{"formula": "PbCePuO2", "sg": "I4mm", "xc": "r2SCAN", "abs(m_spin) on Ce (SOC) [μB]": 0.74, "abs(m_spin) on Pu (SOC) [μB]": 4.10, "total spin mag. moment incl. SO coupling [μB per formula unit]": 5.45}
{"formula": "V2WCr3", "sg": "Cmmm", "xc": "r2SCAN", "abs(m_spin) on V (SOC) [μB]": 0.98, "abs(m_spin) on W (SOC) [μB]": 0.42, "total spin mag. moment incl. SO coupling [μB per formula unit]": 1.29}